Computed values

Compound; Case; Functional; Remark; Result
bare Ir(111); "Cl atom (bonded to W, and to Ir of the surface; Cl-W 2.55 Å, Cl-surface Ir 2.40 Å; one of 2 alike) of intact adsorbed WOCl4, coverage 0.98 per nm²"; r2SCAN+rVV10; "partly dissociated, with a bond stretched by over 18%; at best metastable, as a reacted form is lower"; height above the adsorbate-free surface's top heavy atom 2.4 Å
In-Ga-Zn oxide (amorphous, 4:1:1 metal atomic ratio); In atom (bonded to 6 O at 2.10 to 2.41 Å), quenched sample no. 6, free of defects; r2SCAN with semicore states; "such values missed their lab check, which had only other elements; a learned potential made the glass"; quadrupole coupling C_Q of ¹¹⁵In 216 MHz